First-principles data

The (10-10) face of hexagonal TiSiC2 in P63mc (14.0 Å thin film) was studied in DFT (PBEsol) (remark: doubtful: it includes the strain energy of another functional's geometry), where its surface energy equals 2.09 J m⁻².
Within DFT (PBE), the (111) surface of NiTi2 in Fm-3m (10.0 Å film) (remark: doubtful: it includes the strain energy of another functional's geometry) is found to have a surface energy of 1.54 J m⁻².
The (110) face of tetragonal InAlN2 in I-42d (10.0 Å thin film) was studied in PET-OMAD-S (machine-learned potential), where its surface energy equals 1.86 J m⁻².
Within r2SCAN+rVV10, the (110) face of C1b MnPtSb (8.8 Å thin film) (remark: doubtful: it includes the strain energy of another functional's geometry) is found to have a surface energy of 1.33 J m⁻².
The (110) face of MoSi2-type Au2Al (7.0 Å thin film) was studied in PET-OMAD-S (machine-learned potential), where its surface energy equals 0.79 J m⁻².
Within DFT-LDA, the (110) face of tetragonal BeZnO2 in I-42d (4.6 Å thin film) (remark: doubtful: it includes the strain energy of another functional's geometry) is found to have a surface energy of 1.82 J m⁻².
Within DFT (PBEsol), the (10-10) face of hexagonal cadmium selenide (11.2 Å thin film) is found to have a surface energy of 0.30 J m⁻².
The (111) face of cubic lead(II) fluoride (PbF2) in Fm-3m (13.8 Å thin film) was studied in DFT-LDA (remark: doubtful: it includes the strain energy of another functional's geometry), where its surface energy equals 0.30 J m⁻².
The (11-20) face of β-sodium disulfide in P63/mmc (4.5 Å thin film) was studied in DFT (PBEsol), where its surface energy equals 0.37 J m⁻².
Within PET-OMat-S (machine-learned potential), the (110) face of tetragonal La2AuZn in P4/mmm (8.0 Å thin film) is found to have a surface energy of 0.68 J m⁻².
The (110) surface of TaO2 in I41/amd (7.1 Å film) was studied in rev-vdW-DF2, where its surface energy equals 2.13 J m⁻².
The (010) surface of SnGeO4 in Cmmm (13.1 Å film) was studied in rigid-ion Morse (force field), where its surface energy equals 1.89 J m⁻².
Within rigid-ion Morse (force field), the (001) face of anatase-type zirconium dioxide (13.5 Å thin film) is found to have a surface energy of 1.69 J m⁻². In the lab, ZrO2 (monoclinic, P21/c) shows a mean surface energy of 2.9 J/m² (surface enthalpy, hydrated surface, averaged over facets, calorimetry on nanoparticles).
Within DFT (PBEsol), the (001) surface of TiGeSi in C2/c (4.3 Å film) is found to have a surface energy of 1.79 J m⁻².
Within DFT-LDA, the (001) face of osbornite (titanium nitride) (12.6 Å thin film) is found to have a surface energy of 1.66 J m⁻².
The (11-20) face of α-lithium aluminum oxide (4.2 Å thin film) was studied in DFT (PBEsol) (remark: doubtful: it includes the strain energy of another functional's geometry), where its surface energy equals 2.32 J m⁻².
Within PBEsol+D3(BJ), the (11-20) face of CuPt-ordered InGaP2 in R3m (6.0 Å thin film) (remark: doubtful: it includes the strain energy of another functional's geometry) is found to have a surface energy of 1.04 J m⁻².
The (10-10) face of trigonal Ga5AlN6 in P31m (4.8 Å thin film) was studied in r2SCAN meta-GGA, where its surface energy equals 2.08 J m⁻².
Within r2SCAN meta-GGA, the (110) face of B1 lead selenide (11.0 Å thin film) is found to have a surface energy of 0.49 J m⁻².
Within r2SCAN meta-GGA, the (110) face of cubic Li2AuGa in F-43m (6.5 Å thin film) is found to have a surface energy of 0.92 J m⁻².
Within DFT (PBEsol), the (110) face of cubic RuGe in Pm-3m (12.7 Å thin film) is found to have a surface energy of 1.51 J m⁻².
Within WC, the (010) face of orthorhombic In2AlAs3 in Imm2 (18.9 Å thin film) (remark: doubtful: it includes the strain energy of another functional's geometry) is found to have a surface energy of 0.58 J m⁻².
Within MACE-MPA-0 (machine-learned potential), the (100) face of orthorhombic PdNiSi2 in Pmn21 (5.1 Å thin film) is found to have a surface energy of 1.49 J m⁻².
The (10-10) surface of LiAg in P63/mmc (10.2 Å film) was studied in DFT (PBEsol) (remark: doubtful: it includes the strain energy of another functional's geometry), where its surface energy equals 0.80 J m⁻².
Within PET-OMat-S (machine-learned potential), the (100) face of orthorhombic Ge5C in Imm2 (7.6 Å thin film) is found to have a surface energy of 0.83 J m⁻².
Within DFT (PBEsol), the (100) surface of Al3N2As in Imm2 (8.2 Å film) (remark: doubtful: it includes the strain energy of another functional's geometry) is found to have a surface energy of 1.08 J m⁻².
The (110) surface of LaTaN2F2 in Cmc21 (3.7 Å film) was studied in DFT (PBE), where its surface energy equals 0.14 J m⁻².
Within AM05, the (110) surface of SiO2 in I-4 (6.3 Å film) (remark: doubtful: it includes the strain energy of another functional's geometry) is found to have a surface energy of 1.68 J m⁻². Measurements on SiO2 (amorphous) find a mean surface energy of 0.26 J/m² (296 K, total surface energy (enthalpy), heat of solution).
Within DFT-LDA, the (100) surface of PtNiSi2 in Pmn21 (5.2 Å film) is found to have a surface energy of 1.95 J m⁻².
Within DFT (PBE), the (010) face of orthorhombic dimolybdenum carbide (Mo2C) in Pbcn (6.0 Å thin film) (remark: doubtful: it includes the strain energy of another functional's geometry) is found to have a surface energy of 3.17 J m⁻².
The (100) face of orthorhombic Ag2CuSn in Pmn21 (4.6 Å thin film) was studied in DFT-LDA (remark: doubtful: it includes the strain energy of another functional's geometry), where its surface energy equals 0.98 J m⁻².
Within DFT (PBE), the (010) face of monoclinic Bi2Sb2Se3Te3 in Cm (4.2 Å thin film) is found to have a surface energy of 0.16 J m⁻².